Formula & System & Theory & Remark & Ionization energy [eV] \\
\hline
zirconium disulfide (ZrS$_2$) & nanosheet & HSEsol & - & 6.99 \\
SbNbC$_2$ & nanosheet, bilayer, 180° twist, Sb on top of C & LDA & doubtful & 5.99 \\
ZrAsBr & nanosheet, bilayer, 180° twist, As on top of As & r2SCAN & doubtful & 4.56 \\
molybdenum ditelluride (MoTe$_2$) & nanosheet, bilayer, 180° twist, Te on top of Te & r2SCAN & - & 5.01 \\
gallium selenide (GaSe) & nanosheet, two monolayers in the same orientation, selenium above selenium & vdW-DF-cx & - & 5.59 \\
tungsten ditelluride (WTe$_2$) & nanosheet, two monolayers stacked with a 180° twist, tellurium over hollow sites & r²SCAN+rVV10 & - & 4.89 \\
WSSe & nanosheet, bilayer, 180° twist, Se on top of S & LDA+SOC & doubtful & 5.79 \\
GeC & sheet, two layers, turned 180°, C over Ge & LDA & - & 5.24 \\
indium monosulfide (InS) & nanosheet, parallel-stacked bilayer, S on top of In & PBE+D3(BJ) & - & 6.08 \\
SnSSe & nanosheet & PBE0@PBE & doubtful & 7.23 \\
MoS2 & sheet, two layers, turned 180°, S over Mo & rev-vdW-DF2 & - & 5.63 \\
WSTe & sheet, two layers, turned 180°, S over Te & PBE & doubtful & 3.03 \\